| Formula | Space group | Theory | Remark | ΔH_f [eV atom⁻¹] |
|---|---|---|---|---|
| V2Hf2C3 | #12 | vdW-DF3-opt1 | doubtful: it includes the strain energy of another functional's geometry | -0.83 |
| Zn2Cd5Te7 | #160 | HSE | - | -0.58 |